Computed values

Q: What does MACE-MPA-0 (machine-learned potential) give for a neutral Se vacancy in a sheet of TaSe2 (36-atom cell, Se-rich)?
A: The formation energy is 2.3 eV.